Simulation summary

| Formula | Case | Method | Remark | Result |
|---|---|---|---|---|
| hydroxylated (-111) surface of monoclinic HfO2 with terminal and bridging OH coverages of 2.3 and 2.3 nm⁻², respectively | reaction Ru(tmm)(CO)3 → Ru(tmm)(CO)2* + CO (Ru(tmm)(CO)3 = tricarbonyl(trimethylenemethane)ruthenium), A = 1.31 nm² per cell | HSE06-D3(BJ)//r²SCAN+rVV10 | r2SCAN+rVV10 missed its lab check on barriers | activation barrier (from the adsorbed state) 1.54 eV; transition-state energy (relative to the separated reactants) 0.61 eV |
| a-SiO2 surface terminated by 4.1 Si-CH3 nm⁻² | bis(ethylbenzene)molybdenum adsorbed, 10 Pa gas pressure, 1.45 nm² cell | transition-state theory on optB88-vdW//r²SCAN+rVV10 | not checked against measurements; one patch of a glass that a learned potential made; the slab may have a lower form | log10 of the equilibrium fractional coverage by the intact molecule, ignoring reactions (250 °C) -5.7 |
| clean Cu(111) | reaction [C3H7O]* + Hf(NMe2)4 → NMe2* + [C3H7O]Hf(NMe2)3 (Hf(NMe2)4 = tetrakis(dimethylamido)hafnium) at a full inhibitor layer of isopropanol (bound by iPrOH → C3H7O* + ½ H2; 3.4 per nm²), 10 Pa gas pressure, 1.48 nm² cell | transition-state theory on rev-vdW-DF2//r²SCAN+rVV10 | not checked against measurements; from a constrained structure, not a true saddle; with estimated vibrations | log10 of the net rate per site in s⁻¹, ignoring competing reactions (150 °C) -10.6; log10 of the net rate per site in s⁻¹, ignoring competing reactions (250 °C) -9.6; log10 of the net rate per site in s⁻¹, ignoring competing reactions (350 °C) -8.9 |
| W(110), with half a layer of O in threefold hollows (2×1) | reaction C4H9S* → C4H8 + S* + H* at a full inhibitor layer of butanethiol (bound by BuSH → C4H9S* + ½ H2; 5.3 per nm²), 1.70 nm² cell | transition-state theory on rev-vdW-DF2//r²SCAN+rVV10 | r2SCAN+rVV10 missed its lab check on layers' densities and losses; a higher saddle may lie on the way; with estimated vibrations | Arrhenius activation energy of the forward reaction (250 °C) 1.64 eV; log10 of the rate constant of the forward reaction in s⁻¹ (250 °C) -2.1 |
| pristine (100) surface of TiN | reaction MoCl5 → MoCl4* + Cl* at a full inhibitor layer of pentanenitrile (bound by BuCN → C5H8N* + ½ H2; 2.8 per nm²), less one molecule per cell,, A = 1.78 nm² per cell | r²SCAN+rVV10 | an unconfirmed saddle; its electronic state is in doubt | Bader charge of the reacting Ti atom at the transition state 1.92 e; Bader charge of the reacting Mo atom at the transition state 1.37 e; Bader charge of the reacting Cl atom at the transition state -0.67 e |
| clean Ru(0001) | reaction HfCp(NMe2)3 → C11H22HfN3* + H* (by C-H scission; HfCp(NMe2)3 = (cyclopentadienyl)tris(dimethylamido)hafnium) at a full inhibitor layer of (dimethylamino)dimethyl(octyl)silane (bound by SiMe2(nOct)(NMe2) → SiC12H28N* + ½ H2; 1.9 per nm²), less one molecule per cell,, A = 1.57 nm² per cell | r²SCAN+rVV10 | not checked against measurements; the reference layer relaxed to a lower form | transition-state energy (relative to the separated reactants) -0.33 eV; activation barrier (from the adsorbed state) 1.00 eV; shift of the transition-state energy by the inhibitor (inhibited less uninhibited surface, each at its best site) 2.73 eV; reaction energy (from the separated reactants to the adsorbed products) -1.10 eV |